According to HSE06 hybrid DFT, SnSc2Se4 in R-3m has a computed band-gap energy of 1.2 eV. At the DFT (PBEsol) level, Cu<sub>2</sub>Ti<sub>4</sub>SbP<sub>5</sub> in Fmm2, #42 (remark: doubtful) shows an enthalpy of mixing ΔH<sub>mix</sub> from the P-4m2 end members CuTi<sub>2</sub>Sb<sub>3</sub> and CuTi<sub>2</sub>P<sub>3</sub> of 69.32 meV atom⁻¹. According to optB88-vdW, HfZrZn<sub>2</sub> in P4mm, #99 has a ΔH<sub>f</sub> of -0.2 eV atom⁻¹. At the LDA (VWN) level, ZrFeRhGa in F-43m, #216 (+1.5% biaxial strain parallel to (001), zero out-of-plane strain) shows a N(E) within ~0.2 eV of E<sub>F</sub> of 0.198 states/eV per atom and an average Fermi velocity of 2.733 10⁵ m/s. At the r2SCAN meta-GGA level, CsKHgTe in F-43m (remark: without LO-TO splitting) shows an ω<sub>max</sub>(Γ) of 84 cm-1. At the r2SCAN+rVV10 level, In<sub>2</sub>ZrF<sub>6</sub> in P-3m1, #164 shows an atomic volume of 18 Å³ per atom. According to HSE06 hybrid DFT, BGa<sub>3</sub>Al<sub>4</sub>N<sub>8</sub> in P3m1, #156 has a computed direct band gap of 4.412 eV. At the vdW-DF3-opt1 level, BaPdGa in P-6m2, #187 shows a computed band-gap energy of 0.0 eV. According to PBE0, TiTeHI in R3m, #160 has a computed direct band gap of 2.806 eV. At the DFT (PBEsol) level, MgZn<sub>4</sub>Se<sub>5</sub> in I-4, #82 shows an average high-frequency dielectric constant of 6.763, an orientationally averaged refractive index in the long-wavelength limit of 2.600 and an extraordinary minus ordinary refractive index of -0.002. At the optPBE-vdW level, V<sub>4</sub>SiTe<sub>8</sub> in F-43m, #216 shows a computed band-gap energy of 0.0 eV. At the r2SCAN meta-GGA level, Ca3La2 in R-3m (at 8 GPa) (remark: without LO-TO splitting) shows an ω<sub>max</sub>(Γ) of 208 cm-1.